MgZn3O4 [Cc]; rSCAN (remark: doubtful: it includes the strain energy of another functional's geometry); E − E(Pc ordering) 0.156 meV per atom